Crystal	System	Method	Remark	Result
bare tungsten(110)	reaction [C4H9N]H* + HfCl4 → [C4H9N]HfCl3* + HCl at a full inhibitor layer of butylamine (bound by BuNH2 → C4H10N* + ½ H2; 6.1 per nm²), less one molecule per cell,, 1.48 nm² supercell	r²SCAN+rVV10	not checked against measurements; from a constrained structure, not a true saddle; the top may be a constrained point on the way into the layer	apparent activation energy relative to the separated reactants 1.54 eV
amorphous SiO2 with 4.1 OH per nm²	reaction O-[C4H12NSi]* + Ru(EtCp)2 → O-Ru(EtCp)* + [C4H12NSi]EtCp (Ru(EtCp)2 = bis(ethylcyclopentadienyl)ruthenium) at a full inhibitor layer of bis(dimethylamino)dimethylsilane (bound by SiMe2(NMe2)2 + H* → SiC4H12N* + C2H7N; 2.1 per nm²), 1.45 nm² cell	r²SCAN+rVV10	not checked against measurements; from a constrained structure, not a true saddle; one patch of a glass that a learned potential made; the slab has a lower form	apparent activation energy relative to the separated reactants 3.41 eV; E_a from the adsorbed state 4.20 eV
hydrogenated amorphous silicon carbon nitride (SiCN:H) with 39 at.% H (model composition Si36N22C28H54)	reaction Si-N + H2 → Si-H + H-N of one molecule with one Si-N bond, cleavage of one typical 1.78 Å bond between the attacked Si (bonded to 3 N, 1 C) and N (bonded to 3 Si, at 120° and 125° to the cleaved bond)	rev-vdW-DF2 on r²SCAN+rVV10 geometries	barely checked against measurements; the glass is a bond-switching model; other bonds change too; probably about 0.2 eV too low, to judge by coupled cluster on molecules; the highest of 3 saddles; a higher saddle may lie on the way	E(TS) − E(free molecule) − E(empty glass) 2.22 eV; E_TS − E(lowest state of the molecule beside the bond) 2.29 eV
Si27C18O45H54 model of porous organosilicate glass (SiCOH) with two methyls for every three silicon atoms	reaction Si-CH3 + H2 → Si-H + CH4 of one molecule with one Si-CH3 bond, one typical bond, r = 1.83 Å, θ(Si–C–X) = 110°/110°/112°, nearest neighbors of attacked Si: 3 O and 1 C, of leaving C: 3 H and 1 Si	PBE0-D3(BJ) on r²SCAN+rVV10 geometries	barely checked against measurements; the glass is a bond-switching model; other bonds change too; probably about 0.2 eV too low, to judge by coupled cluster on molecules	E(TS) − E(free molecule) − E(empty glass) 2.98 eV; E_TS − E(lowest state of the molecule beside the bond) 3.09 eV
p(2×2) asymmetric-dimer structure of clean Si(100)	reaction Si3H8 → Si2H5* + SiH3*, 1.18 nm² supercell	optB88-vdW//r²SCAN+rVV10	r2SCAN+rVV10 missed its lab check on barriers; a higher saddle may lie on the way; a lower path may exist	apparent activation energy relative to the separated reactants -0.75 eV; maximum barrier from a local minimum on the reaction path 1.63 eV
bare ruthenium(0001)	reaction RuCpEt(CO)2 → C9H9O2Ru* + H* (by C-H scission; RuCpEt(CO)2 = dicarbonyl(cyclopentadienyl)(ethyl)ruthenium) at a full inhibitor layer of acetic acid (bound by AcOH → C2H3O2* + ½ H2; 7.6 per nm²), less one molecule per cell,, 1.57 nm² supercell	rev-vdW-DF2//r²SCAN+rVV10	not checked against measurements	apparent activation energy relative to the separated reactants 0.94 eV; E_a from the adsorbed state 1.37 eV; ΔE_TS, inhibited minus uninhibited surface, each at its best site 3.46 eV
bare cobalt(0001)	reaction Ru(EtCp)2 → Ru(EtCp)* + EtCp* (Ru(EtCp)2 = bis(ethylcyclopentadienyl)ruthenium), 0.84 nm² supercell	optB88-vdW//r²SCAN+rVV10	r2SCAN+rVV10 missed its lab check on barriers; a higher saddle may lie on the way; crowded by its periodic images	apparent activation energy relative to the separated reactants -0.45 eV
a-Si3N4 with an areal density of 4.3 per nm² for NH2 and 4.3 per nm² for NH	reaction N-H* + Mo(MeCp)(CO)2(NO) → N-Mo(CO)2(NO)* + MeCpH (Mo(MeCp)(CO)2(NO) = dicarbonyl(methylcyclopentadienyl)(nitrosyl)molybdenum) at a full inhibitor layer of acetylacetone (enol) (bound by Hacac + NH2* → C5H7O2* + NH3; 3.4 per nm²), less one molecule per cell,, 1.16 nm² supercell	r²SCAN+rVV10	not checked against measurements; an unconfirmed saddle; its edge-sharing tetrahedra may be unusually reactive; one patch of a glass that a learned potential made; the slab has a lower form	apparent activation energy relative to the separated reactants 1.67 eV; E_a from the adsorbed state 2.49 eV; ΔE_TS, inhibited minus uninhibited surface, each at its best site 1.05 eV
amorphous Al2O3 with 7.2 OH per 100 Å² of surface	reaction O-[C3H9Si]* + MoO2Cl2 → O-MoO2Cl* + [C3H9Si]Cl at a full inhibitor layer of chlorotrimethylsilane (bound by SiMe3Cl + H* → SiC3H9* + HCl; 2.7 per nm²), less one molecule per cell,, 1.11 nm² supercell	HSE06-D3(BJ)//r²SCAN+rVV10	not checked against measurements; one patch of a glass that a learned potential made; the slab has a lower form	apparent activation energy relative to the separated reactants 0.09 eV; E_a from the adsorbed state 1.30 eV; ΔE_rxn (separated reactants → adsorbed products) -0.83 eV; reaction energy including product desorption, relative to the separated reactants -0.23 eV
borophosphosilicate glass (BPSG) with 3 B and 2 P atoms per 14 Si atoms (Si28B6P4O75 cell)	reaction P-O + H2 → P-H + H-O of one molecule with one P-O bond, at one 1.56 Å bond of the attacked PO4 unit, selected for low transition-state energy, the leaving O bridging 1 P and 1 Si at an angle of 152°	PBE0-D3(BJ) on r²SCAN+rVV10 geometries	barely checked against measurements; the glass is a bond-switching model; other bonds change too; probably about 0.2 eV too low, to judge by coupled cluster on molecules; the highest of 3 saddles; the H passes by way of another atom; a higher saddle may lie on the way	E(TS) − E(free molecule) − E(empty glass) 1.58 eV; E_TS − E(lowest state of the molecule beside the bond) 1.31 eV
bare Cu(111)	reaction Hf(NEtMe)4 → Hf(NEtMe)3* + NEtMe* (Hf(NEtMe)4 = tetrakis(ethylmethylamido)hafnium) at a full inhibitor layer of butylphosphonic acid (bound by BuPO3H2 → PC4H10O3* + ½ H2; 5.4 per nm²), 1.48 nm² cell	rev-vdW-DF2//r²SCAN+rVV10	not checked against measurements; a surface atom is drawn up, over an unknown barrier; from a constrained structure, not a true saddle; its electronic state is in doubt	apparent activation energy relative to the separated reactants 3.14 eV; E_a from the adsorbed state 3.67 eV; ΔE_TS, inhibited minus uninhibited surface, each at its best site 4.01 eV
amorphous GeO2	reaction Ge-O + HF → Ge-F + H-O of one molecule with one Ge-O bond, at one 1.75 Å bond picked as typical, with the attacked Ge bonded to 4 O, and the leaving O to 2 Ge at an angle of 132° to the bond	PBE0-D3(BJ) on r²SCAN+rVV10 geometries	barely checked against measurements; a learned potential made the glass; other bonds change too; probably about 0.2 eV too low, to judge by coupled cluster on molecules; the attacked bond doesn't fully break	E(TS) − E(free molecule) − E(empty glass) 0.68 eV; E_TS − E(lowest state of the molecule beside the bond) 1.01 eV